Computed values

crystal & system & functional & remark & result \\
\hline
the asymmetric 38.8° grain boundary (-8 -11 10)/(16 -5 -2) (Σ95) in CsCl-type RuAl & - & r2SCAN meta-GGA & - & maximum interstitial hole radius, hole centre to nearest atom centre 2.19 Å \\
Σ3(22-1)/(001)[1-10] asymmetric tilt GB in diamond cubic Si & - & r2SCAN meta-GGA & - & distance from the center of the largest interstitial hole to the nearest nucleus 2.93 Å \\
the (012) twin boundary in monoclinic ZrO2 & - & r2SCAN meta-GGA & a lower structure may exist; may depend on the cell's size & distance from the center of the largest interstitial hole to the nearest nucleus 2.25 Å \\
Σ39 (752)[-111] symmetric tilt grain boundary in bcc Mo & - & r2SCAN meta-GGA & - & distance from the center of the largest interstitial hole to the nearest nucleus 2.12 Å \\
asymmetric 48.2° grain boundary (5 -7 1)/(-1 -1 1) (Σ15) in fluorite NiSi2 & - & r2SCAN meta-GGA & - & maximum interstitial hole radius, hole centre to nearest atom centre 2.56 Å \\
the Σ19 (532)[-111] symmetric tilt grain boundary in CsCl-type RhAl & - & r2SCAN meta-GGA & - & distance from the center of the largest interstitial hole to the nearest nucleus 2.10 Å \\
(41-54) twin boundary in MoP with the WC structure & - & r2SCAN meta-GGA & - & distance from the center of the largest interstitial hole to the nearest nucleus 2.21 Å \\
the Σ3 (55-4)/(-1-18)[1-10] asymmetric tilt grain boundary in bcc Nb & - & r2SCAN meta-GGA & - & distance from the center of the largest interstitial hole to the nearest nucleus 2.00 Å \\
(103) twin boundary in NiSi with the MnP structure & - & r2SCAN meta-GGA & a lower structure may exist & distance from the center of the largest interstitial hole to the nearest nucleus 2.13 Å \\
Σ73 (11 -3 4)[11-2] symmetric tilt grain boundary in bcc W & - & r2SCAN meta-GGA & - & distance from the center of the largest interstitial hole to the nearest nucleus 2.25 Å \\
(021) twin interface in TiSi2 (C54 structure) & axes ordered a < b < c & r2SCAN meta-GGA & - & distance from the center of the largest interstitial hole to the nearest nucleus 2.36 Å \\
symmetric [1-100] tilt GB on the (22-43) plane in hcp Hf & - & r2SCAN meta-GGA & - & distance from the center of the largest interstitial hole to the nearest nucleus 2.26 Å \\
the Σ11 (113)[1-10] symmetric tilt grain boundary in fcc Ir & - & r2SCAN meta-GGA & - & distance from the center of the largest interstitial hole to the nearest nucleus 2.08 Å \\
Σ7 (321)[-111] symmetric tilt grain boundary in CsCl-type IrAl & - & r2SCAN meta-GGA & - & distance from the center of the largest interstitial hole to the nearest nucleus 2.14 Å \\
fcc silver bicrystal with a Σ3 [1-10] asymmetric tilt boundary joining (11-1) and (-1-15) planes & - & r2SCAN meta-GGA & a lower structure may exist; may depend on the cell's size; the boundary is a wide layer & distance from the center of the largest interstitial hole to the nearest nucleus 2.17 Å \\
Σ5 (310)[001] symmetric tilt grain boundary in rock-salt TiN & - & r2SCAN meta-GGA & - & distance from the center of the largest interstitial hole to the nearest nucleus 2.10 Å \\
(22-45) twin boundary in TaN with the WC structure & - & r2SCAN meta-GGA & a lower structure may exist & distance from the center of the largest interstitial hole to the nearest nucleus 2.53 Å \\
symmetric [1-210] tilt GB on the (10-18) plane in hcp Ru & - & r2SCAN meta-GGA & - & distance from the center of the largest interstitial hole to the nearest nucleus 2.08 Å \\
asymmetric 22.6° grain boundary (13 -11 3)/(7 13 -9) (Σ13) in L12 Al3Sc & - & r2SCAN meta-GGA & - & maximum interstitial hole radius, hole centre to nearest atom centre 2.44 Å \\
(401) TB in β-Ga2O3 & - & r2SCAN meta-GGA & - & distance from the center of the largest interstitial hole to the nearest nucleus 2.29 Å \\
asymmetric Σ3 (11-1)/(-1-15) tilt boundary about [1-10] in rock-salt-structured ZrN & - & r2SCAN meta-GGA & a lower structure may exist & distance from the center of the largest interstitial hole to the nearest nucleus 2.16 Å \\
HfN (B1) Σ17[1-10](223) STGB & - & r2SCAN meta-GGA & a lower structure may exist; may depend on the cell's size & distance from the center of the largest interstitial hole to the nearest nucleus 2.29 Å \\
asymmetric 48.6° grain boundary (2 -5 0)/(-14 -1 8) (Σ87) in fcc Rh & - & r2SCAN meta-GGA & - & maximum interstitial hole radius, hole centre to nearest atom centre 2.15 Å \\
(501)[010] symmetric tilt grain boundary in WSi2 with the C11b structure & - & r2SCAN meta-GGA & - & distance from the center of the largest interstitial hole to the nearest nucleus 2.44 Å \\
Σ73 (830)[001] symmetric tilt grain boundary in fcc Al & - & r2SCAN meta-GGA & - & distance from the center of the largest interstitial hole to the nearest nucleus 2.38 Å \\
Σ51 (551)[1-10] symmetric tilt grain boundary in rock-salt TiC & - & r2SCAN meta-GGA & - & distance from the center of the largest interstitial hole to the nearest nucleus 2.07 Å \\